First-principles data

formula	system	functional	remark	Ru 3d5/2 XPS peak position on a Fermi-referenced binding-energy scale calibrated with one measured line [eV]	Ru 3d5/2 binding energy shift relative to the substrate peak [eV]	Ru 3d5/2 initial-state shift vs. the substrate line [eV]	Ru 3d5/2 XPS shift due to final-state effects, measured from the substrate's own peak [eV]
Ru(0001) slab with an ordered (2×2) overlayer of O adatoms in threefold hcp positions (¼ monolayer)	surface Ru atom (bonded to 9 Ru, and to Ge of the adsorbate; 1.2 Å below the adsorbate-free surface's top heavy atom) beside reacted GeCl4 (split into Cl2Ge (on O and Ru) and 2 × Cl (on Ru)), surface concentration Γ = 0.99 nm⁻²	r2SCAN ΔSCF on r2SCAN+rVV10 geometries	its lab check passed, but had no case like this; other products may be lower	279.76	-0.23	-0.30	0.07